Formula; Symmetry; System; Functional; Remark; Result
reconstructed hydroxylated tetragonal SrTiO3(001), SrO-terminated, with OH bridging two Sr and lattice OH, after replacing 0.8 OH per nm² by Br; -; surface unit cell of 1.21 nm²; r²SCAN+rVV10; -; "average Bader charge on added Br atoms coordinated to 2 Sr -0.80 e; average Br-Sr distance for added Br with 2 bonded Sr neighbors 3.161 angstrom"
MoOCl3* → MoOCl2* + Cl* on Mo(110) precovered with 3.6 C2H5/nm²; -; 1.12 nm² surface supercell; harmonic transition-state theory on RPBE//rev-vdW-DF2; "it may split as it lands; the layer rearranges into a higher form than its reference, and a lower one may exist; may be too fast, as any rise to the separated fragments isn't counted; further bonds break past the saddle"; "log₁₀ of the forward rate constant k_f (s⁻¹) at 200 °C 10.4; log₁₀ of the forward rate constant k_f (s⁻¹) at 300 °C 10.7; log₁₀ of the forward rate constant k_f (s⁻¹) at 400 °C 10.9"
RuSi; Pm-3m, #221; Zn diffusion by exchange with a vacancy, on the Si sublattice, in a pair with one Si vacancy; r2SCAN; "not checked against measurements; activation energies built on it missed their lab check"; "barrier to long-range 3D migration 1.98 eV; E_saddle,max (solute hops) − E_min (solute–vacancy pair) 1.98 eV"
adsorbate-free Ru(0001); -; "O atom (bonded to C and Hf, and to Ru of the surface; one of 3 alike) of intact adsorbed Hf(OtBu)4, θ = 0.63 nm⁻²"; PBEsol ΔSCF on r²SCAN+rVV10 geometries; not checked against measurements; core-level O 1s binding-energy shift (relative to O bonded to C and Hf in gaseous Hf(OtBu)4, after adding the adsorbate-free surface's work function) -0.16 eV
amorphous Ga-Zn-O with Ga:Zn = 1:5; -; "O atom (neighbours Ga at 1.84 Å (which has 4 O), Ga at 1.88 Å (4 O), Ga at 1.97 Å (3 O); 3.52 Å from the defect) at an O vacancy (charge 0; the missing O was bonded to 1 Ga and 3 Zn; nearest metals Ga at 1.6 Å, Zn at 1.7 Å, Zn at 2.6 Å, Zn at 2.8 Å and Ga at 3.2 Å)"; r²SCAN ΔSCF; "not checked against measurements; a learned potential made the glass"; O 1s BE shift vs. mean O BE of the defect-free film 0.18 eV
monoclinic ZrO2; -; Sc incorporated on the Zr sublattice (Sc_Zr), charge +1, spin 1, about C1 symmetry, nucleus: O with 1 Sc at 2.16 Å and 2 Zr at 2.19 to 2.26 Å, with the most spin; r²SCAN on HSE06 geometries; a lower, rearranged state exists; "nuclear quadrupole coupling constant of ¹⁷O -12.9 MHz; spin-up minus spin-down electron count in the atom's Voronoi cell 0.738 electrons"
shorted ZrO2-based FeCAP (Pca21 phase, (111) orientation) with V(111) electrodes; -; 6 cation layers thick, bcc V strained to match the film, single domain with abrupt interfaces, polarization relative to cubic fluorite; r²SCAN+rVV10; "this method missed its lab check; an electrode reconstructed; includes any change in the interface's bonding"; "electron barrier change ΔΦ_n upon polarization switching (away from the electrode minus toward it) -0.16 eV; effective screening length λ_eff -0.021 angstrom"
a-In–Ga–Zn–O with cation ratio In:Ga:Zn = 3:1:1; -; "O atom (bonded to 4 In; 3.77 Å from the defect) at interstitial H (charge +1; as a hydroxyl; nearest metals Ga at 2.4 Å, Zn at 2.4 Å, Zn at 2.7 Å, In at 3.0 Å and In at 3.2 Å)"; LAK on r²SCAN geometries; "such values missed their lab check; a learned potential made the glass"; electric quadrupole coupling constant C_Q of the O-17 nucleus 1.16 MHz